Calculated properties

formula, case, method, remark, result
bcc W Σ3 (111)[1-10] symmetric tilt grain boundary containing P solute, one solute atom per 0.70 nm², RPBE, the same calculation in r2SCAN missed its lab check, "ΔE_seg for the most stable segregation site, bulk W substitutional reference (negative = attractive) -2.51 eV"
silicon segregated at the W(001)∥TiN(001) coincidence interface, "substituting for W 1.5 Å from the interface plane, one solute atom per 0.80 nm², matched at 8:9 surface cells, rotated by 45°, TiN strained by -0.2% and -0.2%", r2SCAN meta-GGA, "not checked against measurements; an idealized interface, with no sites tried inside the TiN", impurity segregation energy with respect to the substitutional position in bulk W (negative = attractive) -1.81 eV